- zinc-blende SiC (3C, F-43m) with 3.12% Mn substitution on the C sublattice (1.5×10²¹ dopants/cm³), periodic array of neutral dopants, at the undoped r2SCAN lattice, site symmetry m, no spin-orbit coupling: HSE06 on r2SCAN geometries (remark: not checked against measurements; another form is close in energy, and other methods may prefer it) mean energy of the majority-spin Mn d level in the conduction band (above the valence band edge) 4.32 eV, bottom of the majority-spin Mn d level in the conduction band (above the valence band edge) 4.11 eV, top of the majority-spin Mn d level in the conduction band (above the valence band edge) 4.43 eV, filling of the majority-spin Mn d level in the conduction band 0.0 %, share on Mn of the majority-spin Mn d level in the conduction band 32 %